| formula | space group | system | theory | remark | surface energy [J/m2] | experimental value |
|---|---|---|---|---|---|---|
| Ti4CN3 | P4/mmm | (110) surface, 4.3 Å film | LDA | doubtful: it includes the strain energy of another functional's geometry | 2.03 | - |
| PtCdPb intermetallic | F$\bar{4}$3m, cubic | (110) face, 11.5 Å film | PBE | doubtful: it includes the strain energy of another functional's geometry | 0.64 | - |
| Au3CuIn2 | P4mm | (110) surface, 5.0 Å film | PBEsol | - | 0.61 | - |
| (110)-oriented ordered TiGa$_{0.5}$Al$_{0.5}$ surface | P4/mmm, tetragonal | 6.0 Å film | PET-OMat-S (machine-learned potential) | - | 1.51 | - |
| (11$\bar{2}$0)-oriented ordered Mg$_{0.5}$Hg$_{0.5}$Se surface | R3m, rhombohedral | 10.7 Å film | r2SCAN | - | 0.35 | - |
| Ca$_2$GaSn intermetallic | Amm2, orthorhombic | (010) face, 6.8 Å film | PBEsol | - | 0.92 | - |
| rock-salt CdS | Fm-3m | (110) surface, 5.7 Å film | PBE | doubtful: it includes the strain energy of another functional's geometry | 0.66 | - |
| (101)-oriented tetragonal hafnium oxide surface | - | 11.7 Å film | PBEsol | - | 1.24 | - |
| wurtzite ZnS | P63mc | (10-10) surface, 9.8 Å film | PBEsol | - | 0.48 | - |
| SrGaSiH | P3m1 | (11-20) surface, 6.3 Å film | r2SCAN | - | 0.93 | - |
| RuCoAl$_4$ intermetallic | R$\bar{3}$m, rhombohedral | (11$\bar{2}$0) face, 8.1 Å film | PET-OMat-S (machine-learned potential) | - | 1.42 | - |
| (100)-oriented ordered Ga$_{0.8}$Al$_{0.2}$As surface | Imm2, orthorhombic | 6.0 Å film | PBEsol | - | 0.76 | - |
| cobalt copper silicide CoCuSi$_2$ | Pmc2$_1$, orthorhombic | (010) face, 5.6 Å film | PBEsol | - | 1.90 | - |
| TiTa2NbC4 | R3m | (11-20) surface, 6.3 Å film | PET-OMAD-S (machine-learned potential) | - | 3.60 | - |
| titanium dioxide(B) | - | (110) face, 7.1 Å film | SevenNet-l3i5 (machine-learned potential) | - | 0.54 | TiO2 (rutile, P42/mnm): mean surface energy 2.2 J/m² (calorimetry) |
| tetragonal chalcocite (copper(I) sulfide) | - | (001) face, 13.0 Å film | PBEsol | - | 0.62 | - |
| Ru$_2$Ni intermetallic | P$\bar{3}$m1, trigonal | (11$\bar{2}$0) face, 3.9 Å film | AM05 | - | 3.14 | - |
| ScAlN2 | P3m1 | (11-20) surface, 6.7 Å film | PET-OMAD-S (machine-learned potential) | - | 1.54 | - |
| TiNbP2 | Imm2 | (100) surface, 9.9 Å film | PBE | - | 2.36 | - |
| (001)-oriented pyrite-type copper diselenide surface | - | 6.0 Å film | LDA | - | 0.37 | - |
| (111)-oriented face-centered cubic aluminum surface | - | 20.9 Å film | LDA | - | 0.96 | Al (Fm-3m): mean surface energy 0.98 J/m² (solid-vapor surface) |
| (001)-oriented B1 hafnium nitride surface | - | 11.2 Å film | PBEsol | - | 1.75 | - |
| AlGa2As3 | P3m1 | (11-20) surface, 4.0 Å film | PBEsol | - | 0.60 | - |
| orthorhombic tridymite (silica) | C222$_1$, orthorhombic | (110) face, 13.2 Å film | MACE-MPA-0 (machine-learned potential) | - | 1.69 | SiO2 (phase not stated): mean surface energy 0.287 J/m² |
| Si3C | R3m | (11-20) surface, 5.1 Å film | PBE | - | 1.02 | - |
| strontium cadmium tin hydride SrCdSnH$_2$ | P3m1, trigonal | (11$\bar{2}$0) face, 7.1 Å film | r2SCAN | - | 0.55 | - |
| RuIrZnSn | P4mm | (110) surface, 6.6 Å film | PBE | doubtful: it includes the strain energy of another functional's geometry | 1.39 | - |
| Th2S3-type Ti2O3 | Pnma | (100) surface, 7.9 Å film | PBE | - | 1.42 | - |
| indium aluminum phosphide InAl$_2$P$_3$ | Imm2, orthorhombic | (010) face, 5.9 Å film | PBE+D3(BJ) | doubtful: it includes the strain energy of another functional's geometry | 1.18 | - |
| indium oxide (In$_2$O$_3$) | Pbcn, orthorhombic | (100) face, 11.9 Å film | PBEsol | - | 1.16 | - |
| (001)-oriented rock-salt silver chloride surface | - | 11.2 Å film | r2SCAN | doubtful: it includes the strain energy of another functional's geometry | 0.24 | - |
| (010)-oriented ordered Ge$_{0.5}$Si$_{0.5}$O$_2$ surface | P2$_1$/c, monoclinic | 4.3 Å film | PET-OMAD-S (machine-learned potential) | - | 1.09 | - |